Relaxed structures from a DFT study of Ru on Sn's site in SnO2 (P42/mnm)

They can include metastable forms and reference structures, such as a clean host or a free molecule. Learned potentials proposed many of the starting structures, and made any amorphous part.

A periodic cell (O80RuSn39, charge +1, net moment 3 μB), relaxed in HSE06:
120
Lattice="9.5191 -4.7596 -6.4013 -4.7596 -9.5191 6.4013 -9.5191 4.7596 -6.4013" pbc="T T T"
O 0.887 -0.886 -11.309
O 1.437 -3.276 -9.619
O -1.442 -1.447 -9.614
Sn 0 0 -9.605
O -3.269 1.439 -9.619
O -3.842 -5.692 -7.995
O -0.925 -3.843 -8.001
O 3.838 -3.834 -8.01
Sn -2.375 -2.381 -8
Sn 2.375 -2.38 -8.004
O -3.825 -0.922 -8.005
O 0.919 -0.92 -8.012
O -5.664 0.921 -8.006
O -3.366 -8.121 -6.401
O -1.483 -6.242 -6.401
O 3.3 -6.216 -6.401
Sn -4.759 -4.752 -6.401
Sn -0.004 -4.766 -6.401
Sn 4.75 -4.755 -6.401
O -3.298 -3.301 -6.401
O 1.454 -3.302 -6.401
O 6.207 -3.292 -6.401
O -6.215 -1.458 -6.401
O -1.451 -1.459 -6.401
Sn -4.748 -0.006 -6.401
Sn 0 0 -6.401
O -8.051 1.446 -6.401
O -3.292 1.456 -6.401
O -5.647 -8.633 -4.908
O -0.937 -8.605 -4.812
O 3.844 -8.597 -4.8
Sn -7.153 -7.124 -4.813
Sn -2.39 -7.148 -4.799
Sn 2.38 -7.139 -4.8
Sn 7.149 -7.131 -4.799
O -3.842 -5.693 -4.808
O 0.915 -5.681 -4.8
O 5.697 -5.674 -4.812
O -5.678 -3.838 -4.798
O -0.925 -3.843 -4.801
O 3.838 -3.834 -4.793
Sn -7.139 -2.38 -4.801
Sn -2.375 -2.38 -4.803
Sn 2.375 -2.38 -4.798
O -8.6 -0.921 -4.798
O -3.825 -0.922 -4.797
O 0.919 -0.92 -4.791
O -5.664 0.92 -4.797
Sn -7.126 2.365 -4.813
O -1.49 -10.958 -3.218
Sn -0.009 -9.512 -3.204
Sn 4.766 -9.517 -3.198
O -3.318 -8.072 -3.213
O 1.455 -8.061 -3.202
O 6.229 -8.056 -3.201
O -6.196 -6.243 -3.218
O -1.469 -6.223 -3.202
O 3.305 -6.218 -3.202
Sn -9.528 -4.752 -3.198
Sn -4.754 -4.758 -3.203
Sn -0.006 -4.762 -3.198
Sn 4.769 -4.767 -3.204
O -8.064 -3.301 -3.199
O -3.29 -3.296 -3.2
O 1.437 -3.276 -3.184
O -10.988 -1.464 -3.2
O -6.214 -1.459 -3.199
O -1.442 -1.447 -3.188
Sn -9.525 -0.002 -3.203
Sn -4.75 -0.007 -3.198
Sn 0 0 -3.198
O -3.269 1.439 -3.184
Sn 2.366 -11.884 -1.588
O 0.905 -10.44 -1.604
O -5.678 -8.599 -1.61
O -0.934 -8.597 -1.604
O 3.841 -8.598 -1.603
Sn -7.134 -7.139 -1.603
Sn -2.385 -7.139 -1.598
Sn 2.38 -7.139 -1.601
O -8.597 -5.685 -1.608
O -3.834 -5.676 -1.6
O 0.919 -5.681 -1.603
O -10.456 -3.845 -1.59
O -5.675 -3.838 -1.601
O -0.917 -3.827 -1.594
Sn -11.909 -2.388 -1.603
Sn -7.139 -2.38 -1.601
Sn -2.37 -2.371 -1.603
Sn 2.393 -2.395 -1.588
O -8.604 -0.922 -1.601
O -3.822 -0.915 -1.59
O 0.887 -0.886 -1.494
O -1.467 -10.976 0
O 3.291 -10.966 0
Sn -0.011 -9.513 0
O -3.308 -8.061 0
O 1.455 -8.061 0
O -10.966 -6.227 0
O -6.213 -6.217 0
O -1.461 -6.218 0
Sn -9.509 -4.765 0
Sn -4.755 -4.753 0
Sn 0 -4.767 0
O -8.06 -3.303 0
O -3.276 -3.277 0
O -1.394 -1.398 0
Ru 0 0 0
O 0.905 -10.44 1.604
O -5.679 -8.599 1.61
O -0.934 -8.597 1.604
Sn -7.134 -7.139 1.603
Sn -2.385 -7.139 1.598
O -8.597 -5.685 1.609
O -3.834 -5.676 1.6
O -0.917 -3.827 1.593
O -1.49 -10.958 3.218
O -3.318 -8.072 3.213
O -6.196 -6.243 3.218
O -5.647 -8.633 4.908

A periodic cell (O80RuSn39, net moment 2 μB), relaxed in HSE06:
120
Lattice="9.5191 -4.7596 -6.4013 -4.7596 -9.5191 6.4013 -9.5191 4.7596 -6.4013" pbc="T T T"
O 0.897 -0.898 -11.246
O 1.441 -3.29 -9.608
O -1.458 -1.456 -9.597
Sn 0 0 -9.616
O -3.285 1.449 -9.606
O -3.839 -5.69 -7.999
O -0.933 -3.846 -7.999
O 3.833 -3.837 -8.006
Sn -2.387 -2.378 -8.001
Sn 2.372 -2.381 -8.003
O -3.844 -0.918 -7.999
O 0.919 -0.921 -8.006
O -5.687 0.933 -8.007
O -3.355 -8.117 -6.402
O -1.48 -6.247 -6.402
O 3.302 -6.217 -6.402
Sn -4.762 -4.76 -6.402
Sn -0.012 -4.769 -6.402
Sn 4.757 -4.754 -6.402
O -3.306 -3.303 -6.402
O 1.45 -3.306 -6.402
O 6.21 -3.296 -6.402
O -6.223 -1.453 -6.402
O -1.461 -1.459 -6.402
Sn -4.769 0.014 -6.402
Sn 0 0 -6.402
O -8.056 1.449 -6.402
O -3.298 1.462 -6.402
O -5.655 -8.622 -4.845
O -0.928 -8.607 -4.804
O 3.845 -8.595 -4.804
Sn -7.121 -7.156 -4.809
Sn -2.397 -7.162 -4.802
Sn 2.38 -7.14 -4.802
Sn 7.157 -7.117 -4.802
O -3.839 -5.69 -4.806
O 0.916 -5.684 -4.804
O 5.689 -5.672 -4.804
O -5.676 -3.835 -4.799
O -0.933 -3.846 -4.806
O 3.833 -3.837 -4.799
Sn -7.139 -2.38 -4.801
Sn -2.387 -2.378 -4.804
Sn 2.372 -2.38 -4.801
O -8.602 -0.925 -4.799
O -3.844 -0.918 -4.805
O 0.919 -0.921 -4.799
O -5.687 0.933 -4.798
Sn -7.157 2.396 -4.809
O -1.474 -10.969 -3.205
Sn 0.002 -9.525 -3.199
Sn 4.768 -9.518 -3.203
O -3.301 -8.063 -3.196
O 1.46 -8.064 -3.203
O 6.222 -8.056 -3.207
O -6.2 -6.23 -3.206
O -1.462 -6.223 -3.207
O 3.301 -6.216 -3.203
Sn -9.518 -4.765 -3.204
Sn -4.751 -4.759 -3.201
Sn -0.008 -4.761 -3.203
Sn 4.759 -4.754 -3.199
O -8.06 -3.304 -3.2
O -3.297 -3.296 -3.197
O 1.441 -3.29 -3.197
O -10.981 -1.464 -3.197
O -6.218 -1.456 -3.2
O -1.458 -1.456 -3.208
Sn -9.527 -0.001 -3.201
Sn -4.76 0.005 -3.204
Sn 0 0 -3.189
O -3.285 1.449 -3.198
Sn 2.398 -11.916 -1.594
O 0.928 -10.453 -1.605
O -5.677 -8.598 -1.605
O -0.915 -8.601 -1.598
O 3.843 -8.595 -1.605
Sn -7.13 -7.139 -1.602
Sn -2.372 -7.141 -1.6
Sn 2.38 -7.14 -1.602
O -8.592 -5.682 -1.604
O -3.826 -5.674 -1.598
O 0.917 -5.684 -1.605
O -10.447 -3.847 -1.599
O -5.675 -3.836 -1.599
O -0.919 -3.83 -1.598
Sn -11.916 -2.402 -1.602
Sn -7.139 -2.38 -1.601
Sn -2.362 -2.358 -1.602
Sn 2.362 -2.364 -1.594
O -8.603 -0.924 -1.599
O -3.83 -0.913 -1.599
O 0.896 -0.898 -1.558
O -1.46 -10.982 -0.001
O 3.297 -10.969 -0.001
Sn 0.01 -9.534 -0.001
O -3.298 -8.061 -0.001
O 1.464 -8.067 -0.001
O -10.969 -6.223 -0.001
O -6.208 -6.214 -0.001
O -1.453 -6.216 -0.001
Sn -9.516 -4.766 -0.001
Sn -4.746 -4.75 -0.001
Sn 0.003 -4.759 -0.001
O -8.061 -3.303 -0.001
O -3.279 -3.272 -0.001
O -1.403 -1.402 -0.001
Ru 0 0 -0.001
O 0.928 -10.453 1.604
O -5.677 -8.598 1.602
O -0.915 -8.601 1.596
Sn -7.13 -7.139 1.6
Sn -2.372 -7.141 1.598
O -8.591 -5.682 1.602
O -3.826 -5.674 1.596
O -0.919 -3.83 1.596
O -1.474 -10.968 3.203
O -3.301 -8.063 3.194
O -6.2 -6.23 3.204
O -5.655 -8.622 4.843
